| crystal | space group | system | method | remark | result |
|---|---|---|---|---|---|
| cubic perovskite thallium manganese chloride | Pm$\bar{3}$m | neutral chlorine-site vacancy, 30-atom cell, from the pure elements | HSE | doubtful: it includes the strain energy of another functional's geometry | defect formation energy 4.01 eV |
| Al$_{2}$CuZr | P4/mmm | neutral copper-site vacancy, 32-atom cell | HSE | - | density of states within about 0.4 eV of the Fermi level 0.313 states/eV per atom |